Formula	Symmetry	System	Method	Remark	Result
SrCu2F6	No. 12	-	r²SCAN and HSE06	-	static εr 6.8
WMo3Te2Se6	P3m1	at 600 K	r²SCAN+rVV10	-	κ_lat (a axis) 20 W/(m K); κph ∥ b 20 W/(m K); c-axis lattice thermal conductivity 0.63 W/(m K)
BaZnBi2	I4/mmm	-	r²SCAN+rVV10	has imaginary modes	phonon ω_min (imaginary modes negative) -56 1/cm
InSeF	No. 12	CB electrons	r²SCAN+SOC	-	Seebeck coefficient S at T = 900 K and doping concentration 1e+18 cm⁻³ -463 μV K⁻¹; Seebeck coefficient S at T = 900 K and doping concentration 1e+19 cm⁻³ -270 μV K⁻¹; Seebeck coefficient S at T = 900 K and doping concentration 1e+20 cm⁻³ -107 μV K⁻¹
calcite-type indium orthoborate	-	CB electrons	r²SCAN+SOC	-	Seebeck coefficient S at T = 300 K and doping concentration 1e+18 cm⁻³ -393 μV K⁻¹; Seebeck coefficient S at T = 300 K and doping concentration 1e+19 cm⁻³ -203 μV K⁻¹; Seebeck coefficient S at T = 300 K and doping concentration 1e+20 cm⁻³ -63 μV K⁻¹
CuP4Se4I	No. 64	at T = 300 K	r²SCAN+rVV10	-	median phonon MFP for thermal transport 11 nm; median speed of heat-carrying phonons 1.3 km/s; median phonon lifetime (heat-carrying modes) 9.5 ps
Zn2TeSe	No. 122	-	r²SCAN and r²SCAN+rVV10	signs depend on the cell's orientation	purely electronic Pockels coefficient r63 2.75 pm/V; purely electronic Pockels coefficient r41 2.74 pm/V
LaSiP3	No. 14	valence-band holes	r²SCAN+SOC	The undoped crystal's own electrons and holes change the coefficient by 10 μV/K or more up to 10¹⁸ per cm³ at 900 K, and the second set's often at heavier doping and lower temperature too. Those values hang on the gap, and on giving electrons and holes the same relaxation time. r2SCAN usually makes a gap too narrow. HSE06 gives these bands a gap of 1.27 eV	Seebeck coefficient S at T = 300 K and doping concentration 1e+18 cm⁻³ 621 μV K⁻¹; Seebeck coefficient S at T = 300 K and doping concentration 1e+19 cm⁻³ 424 μV K⁻¹; Seebeck coefficient S at T = 300 K and doping concentration 1e+20 cm⁻³ 233 μV K⁻¹; Seebeck coefficient S at T = 300 K and doping concentration 1e+21 cm⁻³ 61 μV K⁻¹
Ba2CaSnTe4	No. 10	-	r²SCAN+SOC	-	relaxation-time-normalized electrical conductivity of the undoped crystal along its most conductive axis at 900 K 0.00043 ×10¹⁸ per Ω m s; intrinsic conductivity per relaxation time σ/τ at 900 K along the second most conductive axis 0.00040 ×10¹⁸ per Ω m s; undoped conductivity-to-relaxation-time ratio in the third most conductive principal direction at 900 K 0.00035 ×10¹⁸ per Ω m s
Mg2(BO3)F	No. 62	-	r²SCAN	without LO-TO splitting	ω_max(Γ) 1433 1/cm
AlSiTe3	P-31m	at 600 K	r²SCAN+rVV10	-	phonon frequency below which 50% of the heat is carried 45 1/cm; phonon frequency below which 90% of the heat is carried 80 1/cm
cubic zinc dioxide	-	at T = 600 K	r²SCAN	-	lattice thermal conductivity 6.0 W/(m K); kL (no isotope scattering) 6.0 W/(m K); lattice contribution to the thermal conductivity with 100 nm grains 4.4 W/(m K); lattice thermal diffusivity 1.5 mm²/s; CV 3.98 MJ/(m³ K); heat-capacity-weighted anharmonic linewidth (% of frequency) 6.8